First-principles data

At the MACE-MPA-0 (machine-learned potential) level, Au4Cs2KRbSe4 [Imm2, No. 44] (+2% uniaxial strain along [100], other dimensions held) (remark: doubtful: it relaxed to a cell whose proportions differ from the given one's by over 8%) shows a strain-induced change in total energy of 1.578 meV per atom and a σ_uniaxial (tensile > 0) of 0.635 GPa.

At the GFN1-xTB (tight binding) level, indium gallium aluminum phosphide (InGaAl2P4) [Amm2, No. 38] (-0.5% biaxial strain in the (001) plane) shows a strain-induced change in total energy of 0.343 meV per atom and an average in-plane stress (tensile positive) of -0.487 GPa.

According to rVV10, Sr2Mg3O5 [Immm] (+1.6% uniaxial strain along [001], other dimensions held) has a strain-induced change in total energy of 2.005 meV per atom and a σ_uniaxial (tensile > 0) of 3.335 GPa.

At the r2SCAN+D4+SOC level, Cu2S2SiTe2Zn [C2, No. 5] (-1.5% biaxial strain in the (001) plane) shows a strain-induced change in total energy of 3.419 meV per atom and an average in-plane stress (tensile positive) of -1.712 GPa.

According to r²SCAN, As2Cd2PSbSi2 [C2, No. 5] (+2% uniaxial strain along [010], other dimensions held) has a strain-induced change in total energy of 3.069 meV per atom and a σ_uniaxial (tensile > 0) of 1.967 GPa.

According to N12, Hg4MgSTe4 [I-4m2, No. 119] (-0.75% biaxial strain in the (001) plane) has a strain-induced change in total energy of 0.594 meV per atom and an average in-plane stress (tensile positive) of -0.309 GPa.

According to BEEF-vdW, Cd3S3TeZn [P3m1, No. 156] (+3% biaxial strain in the (0001) plane) has a strain-induced change in total energy of 10.15 meV per atom and an average in-plane stress (tensile positive) of 2.053 GPa.

At the GGA-PBEsol level, AlBGa2P4 [R3m, No. 160] (-2.25% biaxial strain in the (11-20) plane) shows a strain-induced change in total energy of 12.27 meV per atom and an average in-plane stress (tensile positive) of -4.926 GPa.

At the MS0 level, Br3CaIK2 [Cm, No. 8] (+1% uniaxial strain along [010]) shows a strain-induced change in total energy of 0.304 meV per atom and a σ_uniaxial (tensile > 0) of 0.305 GPa.

According to PET-MAD-S 1.6+D3(BJ) (machine-learned potential), hafnium tin selenide (Hf2SnSe6) [P-3m1, No. 164] (+1.5% biaxial strain in the (0001) plane, other dimensions held) has a strain-induced change in total energy of 4.864 meV per atom and an average in-plane stress (tensile positive) of 1.950 GPa.

At the r²SCAN level, AlBNP [P3m1, No. 156] (-2% uniaxial strain along [1-100]) shows a strain-induced change in total energy of 5.492 meV per atom and a σ_uniaxial (tensile > 0) of -7.541 GPa.

According to PET-OMAD-S (machine-learned potential), RuSn2 [I4/mcm] (-1% biaxial strain in the (110) plane) has a strain-induced change in total energy of 2.769 meV per atom and an average in-plane stress (tensile positive) of -2.343 GPa.

At the PET-OMat-S (machine-learned potential) level, zinc monoxide (ZnO) [P3m1, No. 156] (-2.4% biaxial strain in the (0001) plane) shows a strain-induced change in total energy of 10.13 meV per atom and an average in-plane stress (tensile positive) of -5.539 GPa.

According to GGA-PBEsol, MgZnS2 [I-42d] (+3% uniaxial strain along [110]) has a strain-induced change in total energy of 3.578 meV per atom and a σ_uniaxial (tensile > 0) of 1.821 GPa.

At the optPBE-vdW level, ZrSe3 [P21/m] (+1% uniaxial strain along [010]) shows a strain-induced change in total energy of 0.833 meV per atom and a σ_uniaxial (tensile > 0) of 1.079 GPa.

At the GGA-PBEsol level, ordered Mg0.2Cd0.8Te [R3m, No. 160] (+2.25% uniaxial strain along [1-100]) shows a strain-induced change in total energy of 2.086 meV per atom and a σ_uniaxial (tensile > 0) of 0.891 GPa.